| Compound | Symmetry | Theory | Result |
|---|---|---|---|
| Mg₂Rh₉Ir | #123 | r²SCAN | states at Fermi level with spin-orbit coupling 1.00 per eV per atom; cohesive energy with spin-orbit coupling 4.90 eV/atom |
| Y2Pt6B | Fm-3m | r²SCAN | states at Fermi level with spin-orbit coupling 0.85 per eV per atom; cohesive energy with spin-orbit coupling 6.02 eV/atom |
| Y₆SnSe₂S₃ | #12 | r²SCAN | states at Fermi level with spin-orbit coupling 0.31 per eV per atom |
| Ag₆SnBi | #187 | r²SCAN | states at Fermi level with spin-orbit coupling 0.28 per eV per atom |
| La₈IrAs₃Te₄ | #166 | r2SCAN+rVV10 | states at Fermi level with spin-orbit coupling 0.53 per eV per atom |
| La₂Ni₄Sn₃Sb | #115 | r²SCAN | states at Fermi level with spin-orbit coupling 0.58 per eV per atom |
| Ra₄YMn₃O₁₂ | #166 | r2SCAN+U | states at Fermi level with spin-orbit coupling 0.56 per eV per atom |
| Tl₂InNpO₆ | #225 | r²SCAN | states at Fermi level with spin-orbit coupling 0.31 per eV per atom |
| La₃Pd₄Sn₆ | #62 | r²SCAN | states at Fermi level with spin-orbit coupling 0.41 per eV per atom |
| HfRu₆Al₅ | #71 | r²SCAN | states at Fermi level with spin-orbit coupling 0.76 per eV per atom; cohesive energy with spin-orbit coupling 5.79 eV/atom |
| Pt3CuB | C2/m | r²SCAN | states at Fermi level with spin-orbit coupling 0.34 per eV per atom; cohesive energy with spin-orbit coupling 5.32 eV/atom |
| YPt₄Ga₆ | #187 | r²SCAN | states at Fermi level with spin-orbit coupling 0.36 per eV per atom |
| Mg₂Pt₈As | #123 | r²SCAN | states at Fermi level with spin-orbit coupling 0.75 per eV per atom |
| Hf₂Zr₃Ga₃ | #193 | r²SCAN | states at Fermi level with spin-orbit coupling 0.76 per eV per atom |
| GdIrH₃ | #63 | r²SCAN | states at Fermi level with spin-orbit coupling 0.08 per eV per atom |
| Ta₅GeSi₂ | #140 | r²SCAN | states at Fermi level with spin-orbit coupling 0.36 per eV per atom |
| TiTa₂Be₉ | #166 | r²SCAN | states at Fermi level with spin-orbit coupling 0.32 per eV per atom; cohesive energy with spin-orbit coupling 4.73 eV/atom |
| Cs₂Au₃H₆ | #12 | r²SCAN | states at Fermi level with spin-orbit coupling 0.04 per eV per atom |
| ScHfZrAl | #47 | r²SCAN | states at Fermi level with spin-orbit coupling 0.89 per eV per atom; cohesive energy with spin-orbit coupling 5.04 eV/atom |
| La6NTe5 | C2/m | r2SCAN+rVV10 | states at Fermi level with spin-orbit coupling 0.65 per eV per atom |
| Hf2TcRu | Fm-3m | r²SCAN | states at Fermi level with spin-orbit coupling 0.59 per eV per atom |
| BaAu₁₂Al₆ | #166 | r²SCAN | states at Fermi level with spin-orbit coupling 0.28 per eV per atom |
| Y₃Mg₂Au₃Sn | #38 | r²SCAN | states at Fermi level with spin-orbit coupling 0.47 per eV per atom |
| TiPd8Sb2 | C2/m | r²SCAN | states at Fermi level with spin-orbit coupling 0.34 per eV per atom |
| Pd₃AuSb₈ | #148 | r²SCAN | states at Fermi level with spin-orbit coupling 0.30 per eV per atom |
| NbAu8 | I4/mmm | r²SCAN | states at Fermi level with spin-orbit coupling 0.55 per eV per atom |
| Ba₂RhAuGe | #129 | r²SCAN | states at Fermi level with spin-orbit coupling 0.69 per eV per atom |
| Sr₄LaY₃Te₈ | #166 | r2SCAN+rVV10 | states at Fermi level with spin-orbit coupling 0.43 per eV per atom |
| Tl₂PuSnS₄ | #10 | r2SCAN+rVV10 | states at Fermi level with spin-orbit coupling 0.28 per eV per atom |
| Ta₃Ru₂ | #123 | r²SCAN | states at Fermi level with spin-orbit coupling 0.80 per eV per atom; cohesive energy with spin-orbit coupling 7.28 eV/atom |
| RbLiTiTe3 | P21/m | r2SCAN+rVV10 | states at Fermi level with spin-orbit coupling 0.04 per eV per atom |
| Ba₂PdBi₂ | #12 | r2SCAN+rVV10 | states at Fermi level with spin-orbit coupling 0.51 per eV per atom |